Formula  Space group  Case  Functional  Remark  Result
L10 NiMn  P4/mmm  (110) surface, 10.2 Å film  PBE  -  vacuum work function 4.6 eV
manganese(II) metaphosphate  P-31m, no. 162  -  PBEsol  doubtful  electron band mass 2.08 m0
cubic boron nitride(110) surface  -  5.1 Å slab  revTPSS  -  ionization potential 6.6 eV
NbTaHfC3  Imm2, no. 44  neutral Nb-on-Hf antisite, 30-atom supercell  r2SCAN  -  mean radial displacement of the defect's first coordination shell (positive outward) -0.013 angstrom; maximum host-atom displacement 0.028 angstrom